Computed values

clean Ru(0001) surface, reaction [C6H5O3P]H* + Ru(EtCp)2 → [C6H5O3P]Ru(EtCp)* + EtCpH (Ru(EtCp)2 = bis(ethylcyclopentadienyl)ruthenium) at a full inhibitor layer of phenylphosphonic acid (bound by PhPO3H2 → PC6H6O3* + ½ H2; 1.9 per nm²), surface cell area 1.57 nm² by rev-vdW-DF2//r²SCAN+rVV10 (remark: not checked against measurements; from a constrained structure, not a true saddle) => apparent activation energy relative to the separated reactants 0.13 eV, Ea from the adsorbed state 1.17 eV
OH-terminated amorphous HfO2 (6.7 OH nm⁻²), reaction [C6H6N]* + Hf(NO3)4 → NO3* + [C6H6N]Hf(NO3)3 at a full inhibitor layer of aniline (bound by aniline + OH* → C6H6N* + H2O; 4.2 per nm²), less one molecule per cell,, surface cell area 1.19 nm² by HSE06-D3(BJ)//r²SCAN+rVV10 (remark: not checked against measurements; from a constrained structure, not a true saddle; one patch of a glass that a learned potential made) => apparent activation energy relative to the separated reactants 0.28 eV, Ea from the adsorbed state 1.06 eV